* low-density a-InGaZnO4 (ρ = 5.53 g/cm³), In atom (bonded to 5 O at 2.04 to 2.30 Å), defect-free, quenched sample 7: HSE06 on r²SCAN geometries (remark: such values missed their lab check, which had only other elements; a learned potential made the glass) ¹¹⁵In NQCC (C_Q) -357 MHz